gaseous SiHFI2⁺, doublet, cation of: fluorodiiodosilane / ωB97X-D3(BJ) / Hirshfeld spin population on the F atom 0.00 / Hirshfeld spin population on each I atom 0.50